Formula, Symmetry, Method, Result
triclinic F6I2Sb, No. 2, r²SCAN+rVV10, electron DOS effective mass 11 m₀; Nc at 300 K 9e+20 per cm³; gap to the next-higher conduction band 1.14 eV; hole mass 2.3 m₀; density-of-states mass md* for holes 2.9 m₀; effective valence band density of states (300 K) 1.2e+20 per cm³
tetragonal ordered BeSe0.5S0.5, No. 122, r2SCAN, electron DOS effective mass 0.73 m₀; Nc at 300 K 1.6e+19 per cm³; gap to the next-higher conduction band 0.00 eV; hole mass 0.68 m₀; density-of-states mass md* for holes 1.2 m₀; effective valence band density of states (300 K) 3.3e+19 per cm³
orthorhombic magnesium chromium vanadium sulfide MgCrVS4, No. 74, r2SCAN, electron DOS effective mass 0.89 m₀; Nc at 300 K 2.1e+19 per cm³; separation between the lowest conduction band and the next one of the same spin 0.43 eV; E_CBM(opposite spin) − E_CBM 0.79 eV; hole mass 1.8 m₀; density-of-states mass md* for holes 3.0 m₀
rhombohedral thallium yttrium oxide TlY3O6, No. 148, r2SCAN, electron DOS effective mass 0.59 m₀; Nc at 300 K 1.1e+19 per cm³; gap to the next-higher conduction band 1.22 eV; hole mass 3.2 m₀; density-of-states mass md* for holes 8.5 m₀; effective valence band density of states (300 K) 6.2e+20 per cm³
monoclinic C13H12F2N2O4, No. 7, r²SCAN+rVV10, electron DOS effective mass 4.4 m₀; Nc at 300 K 2.3e+20 per cm³; gap to the next-higher conduction band 0.00 eV; hole mass 3.4 m₀; density-of-states mass md* for holes 5.4 m₀; effective valence band density of states (300 K) 3.1e+20 per cm³
monoclinic Gd4O4Se4Zr, No. 12, r2SCAN, electron DOS effective mass 1.1 m₀; Nc at 300 K 2.8e+19 per cm³; separation between the lowest conduction band and the next one of the same spin 1.08 eV; hole mass 1.7 m₀; density-of-states mass md* for holes 5.0 m₀; effective valence band density of states (300 K) 2.8e+20 per cm³
CuMoO4-III, P-1, r2SCAN, electron DOS effective mass 5.5 m₀; Nc at 300 K 3.3e+20 per cm³; separation between the lowest conduction band and the next one of the same spin 0.03 eV; hole mass 4.2 m₀; density-of-states mass md* for holes 5.5 m₀; effective valence band density of states (300 K) 3.3e+20 per cm³
monoclinic AmMoO8P2, No. 12, r²SCAN+U, electron DOS effective mass 31 m₀; Nc at 300 K 4.4e+21 per cm³; separation between the lowest conduction band and the next one of the same spin 2.47 eV; hole mass 11 m₀; density-of-states mass md* for holes 8.9 m₀; effective valence band density of states (300 K) 6.7e+20 per cm³
monoclinic Ge2Na6S7, No. 15, r2SCAN, electron DOS effective mass 0.46 m₀; Nc at 300 K 7.9e+18 per cm³; gap to the next-higher conduction band 0.31 eV; hole mass 6.1 m₀; density-of-states mass md* for holes 8.4 m₀; effective valence band density of states (300 K) 6.2e+20 per cm³
monoclinic AgSbSe3Sr, No. 11, r²SCAN+rVV10, electron DOS effective mass 0.59 m₀; Nc at 300 K 1.1e+19 per cm³; gap to the next-higher conduction band 0.68 eV; hole mass 1.1 m₀; density-of-states mass md* for holes 2.8 m₀; effective valence band density of states (300 K) 1.2e+20 per cm³
fredrikssonite (BMg2MnO5), -, r²SCAN+U, electron DOS effective mass 5.2 m₀; Nc at 300 K 3e+20 per cm³; separation between the lowest conduction band and the next one of the same spin 0.00 eV; hole mass 5.4 m₀; density-of-states mass md* for holes 12 m₀; effective valence band density of states (300 K) 1.1e+21 per cm³
monoclinic Br2CdFK, No. 11, r²SCAN+rVV10, electron DOS effective mass 0.41 m₀; Nc at 300 K 6.6e+18 per cm³; gap to the next-higher conduction band 0.90 eV; hole mass 1.6 m₀; density-of-states mass md* for holes 4.3 m₀; effective valence band density of states (300 K) 2.3e+20 per cm³
trigonal magnesium zinc phosphide MgZn2P2, No. 164, r2SCAN, electron DOS effective mass 0.85 m₀; Nc at 300 K 2e+19 per cm³; gap to the next-higher conduction band 0.96 eV; hole mass 0.81 m₀; density-of-states mass md* for holes 1.5 m₀; effective valence band density of states (300 K) 4.7e+19 per cm³
CaYInCl6, P-31c, r²SCAN+rVV10, electron DOS effective mass 3.3 m₀; Nc at 300 K 1.5e+20 per cm³; gap to the next-higher conduction band 0.00 eV; hole mass 1.1 m₀; density-of-states mass md* for holes 1.0 m₀; effective valence band density of states (300 K) 2.6e+19 per cm³
Na2MnP2O7, P-1, r²SCAN+U, electron DOS effective mass 0.49 m₀; Nc at 300 K 8.7e+18 per cm³; separation between the lowest conduction band and the next one of the same spin 0.89 eV; density-of-states mass md* for holes 16 m₀; effective valence band density of states (300 K) 1.6e+21 per cm³; splitting between the top valence band and the next same-spin band 0.22 eV
monoclinic sodium cobalt manganese oxide Na3Co2MnO6, No. 12, r²SCAN+U, electron DOS effective mass 6.1 m₀; Nc at 300 K 3.8e+20 per cm³; separation between the lowest conduction band and the next one of the same spin 0.29 eV; hole mass 16 m₀; density-of-states mass md* for holes 16 m₀; effective valence band density of states (300 K) 1.6e+21 per cm³